## elementary step Ru(cyclo[CCH2CH2CHCHCH2CH2CH])(CO)3(ads) → Ru(CO)3(ads) + cyclo[CCH2CH2CHCHCH2CH2CH](ads) on the Ru(0001) surface
harmonic transition-state theory on optB88-vdW//rev-vdW-DF2 results
remark: the same calculation in rev-vdW-DF2 missed its lab check on barriers; the saddle is mainly another motion than the bond's breaking
log10 of the reverse rate constant in s⁻¹ at 300 °C, per site at unit coverages: 9.5

## wurtzite AlN, B_Al-Va_Al associate, charge 0, spin 3/2, about C1 symmetry, nucleus: Al with 4 N at 1.86 to 1.93 Å, 3.57 Å from the atom with the most spin
DD-PBE0 on HSE06 geometries results
e²qQ/h of ²⁷Al: 4.21 MHz
∫(ρ↑ − ρ↓) dV over the atom's Voronoi cell: -0.001 electrons

## amorphous InGaZnO4 quenched at 3 K/ps, O atom (bonded to 1 In, 1 Ga and 1 Zn; to 2 Ga and 1 Zn without the defect; 1.90 Å from the defect) at an O vacancy (charge +2; the missing O was bonded to 1 In, 1 Ga and 2 Zn; nearest metals Zn at 2.1 Å, In at 2.2 Å, Zn at 2.3 Å, Ga at 2.6 Å and Ga at 3.6 Å)
r2SCAN meta-GGA results
remark: not checked against measurements; a learned potential made the glass; includes a lasting rearrangement of the glass; without the cell's charged background, about 0.2 eV higher per unit of positive charge; with the core hole its sign may differ
initial-state O 1s core-level shift (CLS) from the mean O binding energy in the defect-free film: 0.49 eV
initial-state oxygen 1s core-electron binding energy minus that of the same atom without the defect: 0.35 eV

## rock-salt ScSb (space group Fm-3m), r2SCAN structure
PBEsol + Boltzmann transport with a constant relaxation time results
remark: the same calculation in r2SCAN missed its lab check on Hall coefficients for a constant mean free path; without dispersion, so weakly bound layers or chains may lie too far apart; the mean Hall coefficient's sign depends on the scattering that is assumed
ordinary Hall effect (OHE) coefficient at 295 K (weak field, negative for electrons): 2.08 ×10⁻¹⁰ m³/C

## diamond cubic Si (space group #227), Pt_i defect, charge +1, spin 1/2, about C2h symmetry, nucleus: Si with 4 Si at 2.35 to 2.37 Å, 3.75 Å from the atom with the most spin, mean of 4 alike
DD-PBE0 on HSE06 geometries results
remark: probably depends on the cell's size
∫(ρ↑ − ρ↓) dV over the atom's Voronoi cell: 0.011 electrons

## OH-terminated α-cristobalite SiO2(101) bearing 4.9 single Si–OH groups per square nanometer, O atom (in a molecule with no bond to the surface; bonded to C; accepting 2 H bonds from O) of intact adsorbed MeCHO, adsorbate coverage of 0.61 per nm²
r2SCAN ΔSCF on r2SCAN+rVV10 geometries results
remark: its lab check passed, but had no case like this; at best metastable, as a reacted form is lower
O 1s core-level shift excluding final-state screening, relative to the same line of the substrate: 0.85 eV

## SiClCH3* → CH3* + SiCl* on Si-terminated C54-TiSi2(111)
optB88-vdW//rev-vdW-DF2 results
remark: the same calculation in rev-vdW-DF2 missed its lab check
transition-state energy relative to the adsorbed reactant: 1.32 eV

## CuAl2 (space group #140), Ti_Al-O_i pair, θ phase structure, 96-site supercell, 3.96 Å apart, sharing no host neighbours, O beside 4 Al
r2SCAN meta-GGA results
remark: not checked against measurements; the interaction reaches far, so further shells and periodic images may matter
binding energy (positive for attraction): -0.191 eV

## aqueous-phase Si-C bond scission by acidic hydrolysis (H3O⁺) in the Si(OH)3-CH2SiH3 cluster model of SiC or SiCO, no further explicit waters, etchant at 1 mol/L, direct path with no adduct
PBE0-D3(BJ)/SMD//B3LYP-D4 results
remark: this method missed its lab check; the change with temperature is unreliable; with so few waters the separated reactants lie too high, so the etchant seems too reactive
lg(k/s⁻¹) per bond from Eyring theory at 80 °C and c(etchant) = 1 mol/L: -5.0
lg(k/s⁻¹) per bond from Eyring theory at 160 °C and c(etchant) = 1 mol/L: -2.0

## amorphous InGaZnO_x (In/Ga/Zn molar ratio 3/2/1), O atom (neighbours Ga at 1.92 Å (which has 3 O), In at 2.16 Å (5 O), Zn at 2.19 Å (5 O), In at 2.32 Å (6 O); 3.04 Å from the defect) at an O vacancy holding one H (charge 0; as H on metal; the missing O was bonded to 2 In, 1 Ga and 1 Zn; nearest metals Ga at 1.9 Å, In at 2.4 Å, Zn at 2.5 Å, In at 2.6 Å and In at 3.6 Å)
LAK on r2SCAN geometries results
remark: a learned potential made the glass; it may ionize in a larger cell; this form is never the stable one in HSE06
atomic s spin population ρs in the PAW sphere: 0.005 electrons
p-orbital spin population in the atom's PAW sphere: 0.042 electrons

## loss of one Br atom from adsorbed WOBr3 to the W(110) surface, leaving WOBr2* and Br*
rev-vdW-DF2 results
remark: this method missed its lab check; a bond is so stretched that an adsorbate may be little more than its pieces; the barrier may be too low, as DFT didn't follow the whole path; the path may not begin at the reactant's pose; DFT didn't follow the whole path
transition-state energy relative to the adsorbed reactant: 0.12 eV

## OH-covered wurtzite ZnO(0001) with 5.6 bridging OH groups per nm², reaction O-ZnEt* + H2O → O-Zn(OH)* + C2H6 (co-reactant's ligand exchange; following O-H* + ZnEt2 → O-ZnEt* + C2H6; the grafted Zn is bonded to one O and one OH of the surface), surface cell area 1.08 nm²
transition-state theory on HSE06-D3(BJ)//r2SCAN+rVV10 results
remark: r2SCAN+rVV10 missed its lab check on barriers; the barrier may be largely the molecule's release from another site; the polar slab has an unscreened field
log10 of the number of barrier crossings per second per free site from the gas at 1 Torr, 200 °C: 1.4
log10 of the number of barrier crossings per second per free site from the gas at 1 Torr, 300 °C: 1.2
log10 of the number of barrier crossings per second per free site from the gas at 1 Torr, 400 °C: 1.1
log10 of the surface reaction rate constant in s⁻¹, starting from the adsorbed state, at 100 °C: -1.2
log10 of the surface reaction rate constant in s⁻¹, starting from the adsorbed state, at 200 °C: 1.6
log10 of the surface reaction rate constant in s⁻¹, starting from the adsorbed state, at 300 °C: 3.5

## amorphous In-Ga-Zn oxide (In:Ga:Zn = 4:2:3), O atom (bonded to 2 In and 1 Zn; to 1 In, 1 Ga and 1 Zn without the defect; 2.52 Å from the defect) at an O vacancy holding one H (charge -1; as H on metal; the missing O was bonded to 1 In, 1 Ga and 1 Zn; nearest metals Zn at 1.8 Å, In at 1.8 Å, In at 2.8 Å, In at 2.9 Å and Ga at 3.1 Å)
HSE06 on r2SCAN geometries results
remark: such values missed their lab check; a learned potential made the glass; metals trap two of the electrons, and in HSE06 such forms are almost never as stable as charge +1
oxygen-17 quadrupolar coupling C_Q: 1.79 MHz

## silicon-doped P6₃mc GaN with 2.08% substitution on the nitrogen sublattice (9.2×10²⁰ dopant atoms/cm³), neutral dopants arranged periodically, fixed undoped r2SCAN cell, without spin-orbit interaction
LAK on r2SCAN geometries results
remark: not checked against measurements; the valence band edge is ill-defined
shift of the lowest majority-spin VBM-derived level upon doping: -0.148 eV
majority-spin spectral weight of the lowest VBM sublevel: 68 %
doping-induced shift of the second-lowest level of the split valence band edge (majority spin): 0.639 eV
majority-spin spectral weight of the second-lowest VBM sublevel: 26 %

## isolated neutral Ti–Ir diatomic system, lowest-lying state found, measured from the free-atom dissociation limit
scalar-relativistic r2SCAN results
remark: not checked against measurements
energy relative to the separated atoms at R = 0.7 Å: 678.9 eV
energy relative to the separated atoms at R = 0.8 Å: 385.8 eV
energy relative to the separated atoms at R = 0.9 Å: 224.0 eV

## elementary step CH3CH(CH)CH3* → CH3CH(C)CH3* + H* at the Al/Co-terminated (110) surface of CoAl
rev-vdW-DF2 results
C-H bond length in the transition state (breaking bond): 1.41 Å
abs(ν_imag) at the TS, rigid slab: 302 cm^-1
net atomic Bader charges summed over the adsorbate in the transition state: -0.66 e
ZPE difference between transition state and initial state: -0.05 eV

## α-Al2O3, C_O defect, q = -1, spin S = 1/2
DFT (PBEsol) results
d(C–Al) for the 2 closest Al atoms: 1.88 Å
force constant k of the C–Al stretch (2 nearest Al atoms): 14.3 eV/Å²
interatomic distance r(C–Al) to the 3rd through 4th closest Al atoms: 1.97 Å
k_stretch(C–Al) for the 3rd–4th nearest Al: 8.1 eV/Å²

## Al(CH3O)(CH3)2 adsorbed on Al-terminated Al3Ta(110)
detailed balance with unit sticking on optB88-vdW//rev-vdW-DF2 results
remark: the same calculation in rev-vdW-DF2 missed its lab check on binding energies
common logarithm of the desorption rate coefficient k_des in s⁻¹ at 200 °C: -1.6
common logarithm of the desorption rate coefficient k_des in s⁻¹ at 300 °C: 1.9
common logarithm of the desorption rate coefficient k_des in s⁻¹ at 400 °C: 4.4

## the reaction cyclo[CH(O)CHCHCHCH]* → (Cp)* + O* on Ir(111)
rev-vdW-DF2 results
O-C bond length in the transition state (breaking bond): 1.92 Å
abs(ν_imag) at the TS, rigid slab: 396 cm^-1
net atomic Bader charges summed over the adsorbate in the transition state: -0.69 e
ZPE difference between transition state and initial state: -0.06 eV

## fragmentation of surface-bound CH3NH2 into CH3 and NH2 adsorbates on ZrSi2(021) (Si as the terminating layer, unit cell edges c < a < b)
RPBE//rev-vdW-DF2 results
transition-state energy relative to the adsorbed reactant: 1.42 eV
transition-state energy referenced to the vapour-phase reactant: 0.97 eV

## an isolated pair of neutral Be and Fe atoms, lowest electronic state found
scalar-relativistic r2SCAN results
splitting between the two lowest-energy electron configurations found (R = 1.4 Å): 0.46 eV
splitting between the two lowest-energy electron configurations found (R = 1.5 Å): 0.39 eV
splitting between the two lowest-energy electron configurations found (R = 1.6 Å): 0.06 eV
splitting between the two lowest-energy electron configurations found (R = 1.8 Å): 0.43 eV
splitting between the two lowest-energy electron configurations found (R = 2 Å): 0.27 eV

## reaction Mo((CH3)3CN)2(N(CH3)2)2* → Mo(CH3C(CH2)(CH3)N)((CH3)3CN)(N(CH3)2)2* + H* on Mo(110) precovered with 24.0 B per nm², 1.75 nm² surface supercell
RPBE//rev-vdW-DF2 results
remark: the search may have missed a lower arrangement of the layer; it binds differently on the clean surface
transition-state energy relative to that on the clean surface, both referenced to the gas phase: -0.07 eV

## gaseous Cr(acac)2, name: bis(acetylacetonato)chromium
PBE0-D3(BJ)//ωB97X-D3(BJ) results
remark: not checked against measurements
vertical ionisation energy (VIE): 7.20 eV
adiabatic IP: 6.43 eV
EA (adiabatic): 0.25 eV
vertical detachment energy (VDE) of the anion: 0.52 eV

## 5-layer stack of MoS2 in AbA BcB CbC BaB AcA stacking, stacking written from the bottom layer up, anion sites capitalized
rev-vdW-DF2 with spin-orbit coupling results
remark: not checked against measurements
E_VBM(Γ) − E_vac (top side): -5.619 eV
wavefunction weight on layer 1 from the bottom at the valence band edge Ev: 1 %
wavefunction weight on layer 2 from the bottom at the valence band edge Ev: 9 %
wavefunction weight on layer 3 from the bottom at the valence band edge Ev: 28 %
wavefunction weight on layer 4 from the bottom at the valence band edge Ev: 45 %
wavefunction weight on layer 5 from the bottom at the valence band edge Ev: 17 %

## Ti3SiC2 (space group #194), ruthenium diffusing by the vacancy mechanism, on the Si sublattice, in a pair with one Si vacancy
r2SCAN meta-GGA results
ruthenium Bader net charge in the minimum-energy state: -1.19 e
Ru magnetic moment in the lowest-energy configuration: 0.0 Bohr magnetons
relaxation volume in the lowest-energy state: 5.4 Å³
nearest ruthenium-silicon separation in the lowest-energy state: 2.69 Å
nearest ruthenium-titanium separation in the lowest-energy state: 2.75 Å

## wurtzite GaN, As_N-Va_Ga associate, charge -2, spin 1/2, about Cs symmetry, nucleus: Ga with 4 N at 1.87 to 1.97 Å, 3.38 Å from the atom with the most spin, mean of 2 alike
PBEsol on HSE06 geometries results
⁶⁹Ga quadrupole coupling constant: -23.8 MHz
∫(ρ↑ − ρ↓) dV over the atom's Voronoi cell: 0.000 electrons

## interstitially incorporated Cu in amorphous ZrSiO4, charge state +2, averaged over the lowest-energy site in each cell
r2SCAN meta-GGA results
remark: a learned potential made the glass
Bader charge on the Cu atom: 1.21 e
net spin moment: 1 Bohr magnetons

## gas-phase dissociative ionization e⁻ + WF5(NHMe) → WF4(NHMe) + F⁺ + 2 e⁻
B2GP-PLYP-D3(BJ)//ωB97X-D3(BJ) results
remark: not checked against measurements
thermodynamic energy threshold E_thr at 0 K: 21.83 eV

## In-Zn-O in the amorphous phase (In:Zn at. ratio 1:3), Zn atom (bonded to 4 O; 3.47 Å from the defect) at interstitial H (charge -1; as H on metal; nearest metals Zn at 1.6 Å, Zn at 1.9 Å, In at 2.7 Å, Zn at 2.9 Å and Zn at 2.9 Å)
LAK on r2SCAN geometries results
remark: such values missed their lab check; a learned potential made the glass; usually not the lowest form at this charge; includes a lasting rearrangement of the glass
⁶⁷Zn quadrupole coupling C_Q (eQV_zz/h): 23.1 MHz

## CF2/θ-TaN(0001) with a full monolayer of NH on the next-layer N positions, undissociated, 1.12 molecules/nm²
rev-vdW-DF2 results
remark: not checked against measurements; an idealized termination; at best metastable, as a reacted form is lower in r2SCAN+rVV10; a bond of the surface opens
binding energy to the surface (negative if bound): -1.72 eV

## monoclinic HfO2(010) between Pt(111) electrodes, O atom (bonded to 4 Hf at 2.07 to 2.33 Å; 4.1 Å into the monoclinic HfO2(010) from the electrode's outer plane) in a stack
LAK ΔSCF on r2SCAN geometries results
remark: atoms' shifts narrowly missed their lab check; one small model of the interface; the shift's zero is unsure by a few tenths of an eV
O 1s binding energy shift relative to the average in monoclinic HfO2(010) at 3 to 5.5 Å from the metal: 0.29 eV

## amorphous SiCN:H with a hydrogen content of 39 at.% (simulation cell Si36N22C28H54), one Kr atom, at the limiting aperture of a single model cell, centered 2 Å from the closest atom of the undeformed glass, with a nearest contact of 2.26 Å from diffusant Kr to network H
rev-vdW-DF2 on r2SCAN+rVV10 geometries results
remark: not checked against measurements; the glass is a bond-switching model
permeation activation energy EP (maximum along the most favorable pathway through the glass, measured from the free gas): 1.00 eV
activation energy for diffusion, from the most stable site to the top of the easiest path through the glass: 0.96 eV